{"formula": "MgZr3Ir2NiIn2", "sg": "Amm2", "xc": "HSE", "density of states within about 0.2 eV of the Fermi energy [states/eV per atom]": 0.457}
{"formula": "CeSeF", "sg": "P63/mmc", "xc": "r²SCAN", "density of states within about 0.2 eV of the Fermi energy [states/eV per atom]": 1.822, "spin polarisation near the Fermi level [%]": 100, "max. atomic spin moment m_s [μ_B]": 0.971}
{"formula": "D019 Ti3Sn", "sg": "P63/mmc", "case": "+1.5% uniaxial strain along [0001]", "xc": "DFT-LDA", "remark": "doubtful: the average over energy may be far from the value at the Fermi level itself, and can even change the other way", "density of states within about 0.2 eV of the Fermi energy [states/eV per atom]": 1.157}
{"formula": "magnesium lanthanum iridium germanide MgLaIrGe2", "sg": "I-4m2", "case": "+3.6% [001] uniaxial strain", "xc": "GGA-PBEsol", "density of states within about 0.2 eV of the Fermi energy [states/eV per atom]": 0.475, "elastic strain energy [meV per atom]": 10.12, "uniaxial stress (tension positive) [GPa]": 4.712}
{"formula": "TaAu intermetallic", "sg": "P4/mmm", "xc": "HSE12s", "density of states within about 0.2 eV of the Fermi energy [states/eV per atom]": 0.529, "average Fermi velocity [10⁵ m/s]": 7.683, "arithmetic mean of the Voigt and Reuss shear moduli [GPa]": 84.24, "Young's modulus (Voigt–Reuss–Hill average) [GPa]": 222.9, "elastic stiffness c11 [GPa]": 339.2, "elastic stiffness c12 [GPa]": 134.1}
{"formula": "CoNi2Hg intermetallic", "sg": "P4/mmm", "xc": "GGA-PBEsol", "density of states within about 0.2 eV of the Fermi energy [states/eV per atom]": 1.072, "average Fermi velocity [10⁵ m/s]": 2.534, "spin polarisation near the Fermi level [%]": -66.49, "arithmetic mean of the Voigt and Reuss shear moduli [GPa]": 53.06, "Young's modulus (Voigt–Reuss–Hill average) [GPa]": 144.4, "elastic stiffness c11 [GPa]": 249.5}
{"formula": "potassium uranium telluride KU2Te6", "sg": "Immm", "xc": "DFT-LDA", "density of states within about 0.2 eV of the Fermi energy [states/eV per atom]": 1.998, "spin polarisation near the Fermi level [%]": 92.77, "max. atomic spin moment m_s [μ_B]": 1.901}
{"formula": "V6PdPt", "sg": "Pm-3", "xc": "revTPSS", "density of states within about 0.2 eV of the Fermi energy [states/eV per atom]": 1.460}
{"formula": "TiNi3 intermetallic", "sg": "Pmmn", "case": "under 10 GPa pressure", "xc": "LAK", "remark": "doubtful: the average over energy may be far from the value at the Fermi level itself, and can even change the other way", "density of states within about 0.2 eV of the Fermi energy [states/eV per atom]": 0.424}
{"formula": "indium aluminum phosphide In3AlP4", "sg": "R-3m", "case": "-3% [0001] uniaxial strain", "xc": "GGA-PBEsol", "density of states within about 0.2 eV of the Fermi energy [states/eV per atom]": 0.459, "elastic strain energy [meV per atom]": 4.655, "uniaxial stress (tension positive) [GPa]": -2.366}
{"formula": "TiFe2Cd intermetallic", "sg": "P4/mmm", "xc": "r2SCAN+SOC", "remark": "doubtful", "density of states within about 0.2 eV of the Fermi energy [states/eV per atom]": 0.880, "max. atomic spin moment m_s [μ_B]": 2.681, "magnitude of the largest atomic orbital magnetic moment [μ_B]": 0.059}
{"formula": "lanthanum iron germanide LaFeGe3", "sg": "I4mm", "xc": "DFT-LDA", "density of states within about 0.2 eV of the Fermi energy [states/eV per atom]": 0.514}
{"formula": "Ge3Si3C4", "sg": "R3m", "xc": "GGA-PBEsol", "density of states within about 0.2 eV of the Fermi energy [states/eV per atom]": 0.218}
{"formula": "potassium barium iridium oxide K2BaIrO5", "sg": "Immm", "case": "+1% biaxial strain parallel to (001)", "xc": "vdW-DF-cx", "density of states within about 0.2 eV of the Fermi energy [states/eV per atom]": 0.806}
{"formula": "IrRu7", "sg": "Fm-3m", "case": "on the lattice of IrNi7", "xc": "OFR2", "density of states within about 0.2 eV of the Fermi energy [states/eV per atom]": 0.710}
{"formula": "cesium scandium copper fluoride CsScCuF6", "sg": "P312", "xc": "r²SCAN", "density of states within about 0.2 eV of the Fermi energy [states/eV per atom]": 0.616, "spin polarisation near the Fermi level [%]": -100, "max. atomic spin moment m_s [μ_B]": 0.781}